Simulation summary

Compound & Space group & Case & Method & Remark & Result \\
\hline
Cu2HgIn2S5 & Cm & (010) surface, 3.9 Å film & r2SCAN & - & average distance from each atom to its closest neighbor 2.291 Å; distance between the top and bottom atomic planes of the slab 3.094 Å; min. internuclear distance 2.232 Å \\
tetragonal TiNb2Sb & No. 131 & - & r2SCAN+SOC & - & density of states N(E) averaged over approximately E_F ± 0.4 eV 1.013 states/eV per atom \\
rhombohedral Al3GaSb3As & No. 160 & neutral aluminum-on-arsenic antisite, cell size N_atoms = 32 & LDA & doubtful: the moment doesn't fit the electron count, so bands are partly filled on this k-mesh & net spin magnetization integrated over the cell 0.889 μ_B; largest on-site spin moment 0.234 μ_B \\
monoclinic Mg3Cd3S5Te & No. 8 & substitutional phosphorus impurity at the sulfur site (site 3 of 5), 1 out of 15 & r2SCAN & - & cell parameter a 15.58 Å; b 4.096 Å; unit-cell parameter c 9.965 Å; average of the 4 shortest interatomic distances from the doping site 2.510 Å; ΔV/V (per-atom volumes) 0.117 % \\
HfTa2Nb2 & R-3m & neutral Ta-on-Hf antisite, 35-atom cell, from the pure elements & r2SCAN & - & formation energy -0.19 eV \\
palmierite-type Ba3Nb2O8 & R-3m & In substituting for Nb, 1 in 4 & r2SCAN & - & net spin magnetization integrated over the cell 2 μ_B; largest on-site spin moment 0.584 μ_B \\
tetragonal Sc3Ir2Sn & No. 123 & - & SevenNet-0 (machine-learned potential) & - & volume per atom 19.0 Å³/atom \\
trigonal Ba3LaFe2O9 & No. 164 & neutral iron monovacancy, cell size N_atoms = 30 & r2SCAN & - & largest on-site spin moment 2.506 μ_B \\
K4LiAg3Se4 & I-42m & - & PET-MAD-S 1.6 (machine-learned potential) & - & ΔE_f -0.96 eV/atom \\
tetragonal TaAl & No. 141 & - & HSE06 & - & density of states N(E) averaged over approximately E_F ± 0.4 eV 0.452 states/eV per atom \\
rhombohedral V3AgS6 & No. 148 & - & PET-OMat-S (machine-learned potential) & without LO-TO splitting & highest optical phonon frequency at Γ 407 cm⁻¹ \\
tetragonal Rb2Hg2SnI4(101) & No. 139 & 6.3 Å thick layer & HSE06 & - & surface energy 0.07 J/m² \\